First-principles data

CaAg2Te2 (P-3m1, No. 164) | r2SCAN+rVV10 | NN Ag–Te separation 2.83 Å | NN Ca–Te separation 3.16 Å
alpha-cobalt pyrophosphate | r2SCAN+U (remark: without LO-TO splitting) | highest phonon wavenumber at q = 0 (without LO–TO splitting) 1226 cm-1
γ0-lithium magnesium orthosilicate, holes in the valence band | HSE06 with spin–orbit coupling (remark: The holes are so heavy that they may hop rather than move in bands, which the calculation assumes) | (S²σ/τ)_max at room temperature 13 ×10¹⁰ W/(m K² s) | (S²σ/τ)_max at T = 600 K 14 ×10¹⁰ W/(m K² s) | (S²σ/τ)_max at T = 900 K 14 ×10¹⁰ W/(m K² s)
SrMnSeO6 (P312, No. 149) | r2SCAN+U and HSE06 (remark: signs depend on the cell's orientation) | piezoelectric constant e14 0.01 C/m² | piezoelectric constant e22 -0.18 C/m²